Computed values

(0001) surface of β-Si3N4 covered with NH2 (6.0 nm⁻²) and NH (6.0 nm⁻²), reaction N-H* + GeH4 → N-GeH3* + H2 (first ligand exchange), 1.50 nm² cell
functional: rev-vdW-DF2//r2SCAN+rVV10
remark: r2SCAN+rVV10 missed its lab check on barriers
ΔE‡ relative to the adsorbed reactants: 1.83 eV
E_TS relative to the separated reactants: 1.65 eV
reverse activation energy relative to the adsorbed products: 1.73 eV
overall activation energy (maximum energy increase from any state to any later state, including desorption): 1.83 eV